At the HSE06 level, the GaNa3S3(100) surface [P2_1/c, no. 14] (outermost layer S, subsurface Na, from the bulk band edges) shows an ionisation energy of 5.86 eV. According to r2SCAN, the Sr6CaZrB6O18(3-2-12) surface [R-3, no. 148] (outermost layer O, subsurface O, from the bulk band edges) has an ionisation energy of 6.19 eV. At the r2SCAN level, the Sr4GaCN5(001) surface [P2_1/c, no. 14] (outermost layer half a layer of Sr, subsurface half a layer of Sr, N, 2 N, Sr, SrGaCN, N, N, SrGaCN, Sr, 2 N, N and 2 Sr, from the bulk band edges) shows an ionisation energy of 2.17 eV. According to r2SCAN, the CsCl-type strontium sulphide(111) surface (outermost layer half a layer of S, subsurface Sr, from the bulk band edges) has an ionisation energy of 4.51 eV.